Calculations on triclinic CsBaSi₂NH₆F₂₂ (#1) with r²SCAN yield a heat of formation of -2.33 eV atom⁻¹. With HSE06, we obtain for RaBiO3 (R-3) a calculated bandgap energy of 0.49 eV.